Computed values

Pt substituting for Cu in MgTiCu4In2 (P4/mmm) (1 in 16) was studied in DFT (PBEsol), where its substitutional energy equals -1.24 eV.

Within DFT (PBEsol), a (10-10) slab of CuIn (about 11 Å thick) is found to have a D(E) averaged from about 0.2 eV below to about 0.2 eV above E_F of 0.425 states/eV per atom.

Within PET-OMAD-S (machine-learned potential), Mg_Ga (site 1 of 4) in Ga2AlAsSb2 (Pm) (1 in 8) is found to have a substitutional energy of 0.55 eV.

Within hybrid DFT (HSE06), Ag_Y in B1 yttrium(III) nitride (1 in 16) is found to have a calculated energy separation between the highest filled and lowest empty states of 0.000 eV.

Within r2SCAN+SOC, CsRbSnBr6 (F-43m) (remark: doubtful: it includes the strain energy of another functional's geometry) is found to have a formation energy of -1.55 eV/atom.

RbKCa2Sb2 (P4mm) was studied in DD-r2SCANH, where its calculated largest eigenvalue gap in the neighborhood of the Fermi level equals 2.637 eV and its calculated energy separation between the highest filled and lowest empty states equals 2.637 eV.

a Mg4Rh2Ag3(10-10) slab (P-3m1) (7.7 Å film) was studied in DFT (r2SCAN), where its surface formation energy equals 1.47 J/m^2.

Within rVV10, Sc_Zr (next to 6 S) in Hf3Zr2S6Se4 (P3m1) (1 in 6) is found to have a substitutional energy of 0.40 eV.

Within DFT (PBEsol), CsSrCaO6I (R3) (remark: doubtful: two programs disagree under PBEsol) is found to have a calculated VBM–CBM gap of 2.47 eV.

Within hybrid DFT (HSE06), InAlB2N4 (Pm) is found to have a calculated largest eigenvalue gap in the neighborhood of the Fermi level of 3.498 eV and a calculated energy separation between the highest filled and lowest empty states of 3.498 eV.

B_C (next to 2 Ta and 4 Ti) in Ti2TaNbC4 (Pmmm) (1 in 16) was studied in DFT (PBEsol), where its substitutional energy equals 0.64 eV.

Within r2SCAN+rVV10, a CsPb2Cl5(100) slab (Immm) (6.5 Å film) is found to have an IP of 6.23 eV.

Within DFT (LDA), a RuIr3(110) slab (P4/mmm) (7.6 Å film) (remark: doubtful: it includes the strain energy of another functional's geometry) is found to have a surface formation energy of 4.00 J/m^2.

a CuGePSe(11-20) slab (R3m) (17.3 Å film) was studied in DFT (r2SCAN), where its D(E) averaged from about 0.2 eV below to about 0.2 eV above E_F equals 0.137 states/eV per atom.

The (100) surface of LiBaBi (P4/nmm) (7.5 Å film) was studied in DFT (r2SCAN), where its EA equals 2.08 eV.

Within MACE-MPA-0 (machine-learned potential), YNi2Ga (P63/mmc) is found to have a B_0 of 86 GPa.

The (100) surface of Pb3S2Se (Immm) (8.4 Å film) was studied in LAK, where its calculated VBM–CBM gap equals 1.65 eV.

a NiAuSn4(001) slab (P2_1/c) (9.9 Å film) was studied in hybrid DFT (HSE06) (remark: doubtful: it includes the strain energy of another functional's geometry), where its surface formation energy equals 0.39 J/m^2.

A neutral O vacancy in AcOCl (P4/nmm) (24-atom cell, from the pure elements) was studied in MACE-MPA-0 (machine-learned potential), where its formation energy E_f equals 6.85 eV.

Within DFT (r2SCAN), the (010) surface of CdZnSSe (Pm) (18.1 Å film) is found to have a mean nearest-neighbor separation of 2.405 angstrom, a slab thickness between the outermost nuclei of 16.53 angstrom and a shortest interatomic contact of 2.254 angstrom.

Within DFT (PBEsol), a neutral Au vacancy in CaAu (Cmcm) (24-atom cell) is found to have a D(E) averaged from about 0.4 eV below to about 0.4 eV above E_F of 0.539 states/eV per atom.

CoAsO4 (Imma) was studied in DFT (r2SCAN), where its CBM effective mass equals 1.14 m_e.

Within DFT (r2SCAN), a Nb5Pt4Cu(110) slab (P4/mmm) (3.9 Å film) is found to have a surface formation energy of 2.34 J/m^2.

a VRh4Pt4(110) slab (I4/mmm) (17.3 Å film) was studied in DFT (PBEsol), where its calculated VBM–CBM gap equals 0.00 eV.

The (100) surface of BaAl2Sn2 (I4/mmm) (4.7 Å film) was studied in DFT (PBEsol), where its workfunction equals 3.81 eV.

Within DFT (r2SCAN), neutral V_Ba in ordered Ba0.25Ca0.75Se (P4/mmm) (32-atom cell, from the pure elements) is found to have a formation energy E_f of 7.08 eV.

Zn_Ag (next to 9 Ag and 1 Sc) in ScAg5 (P4/mmm) (1 in 20) was studied in PET-OMAD-S (machine-learned potential), where its substitutional energy equals -0.11 eV.

Ge2ZnO2Br2 (P-1) was studied in rev-vdW-DF2, where its CBM effective mass equals 0.44 m_e.

Within CHGNet 0.3.0 (machine-learned potential), Pt6NbAl8 (Cm) (middle pair) is found to have a pairwise interaction energy ΔE_int (positive = repulsive) of 0.112 eV.

A freestanding sheet of Sb2CrS6 (C2/m) (1 layer) was studied in BEEF-vdW (remark: doubtful: it includes the strain energy of another functional's geometry), where its formation energy equals -0.29 eV/atom.

Within r2SCAN+SOC, a SrAu2ZnSn(100) slab (I-4m2) (8.8 Å film) is found to have a D(E) averaged from about 0.2 eV below to about 0.2 eV above E_F of 0.408 states/eV per atom.

Within DFT (r2SCAN), neutral Sr_Ra in RaSr2S3 (P-3m1) (24-atom cell, from the pure elements) is found to have a formation energy E_f of -0.31 eV.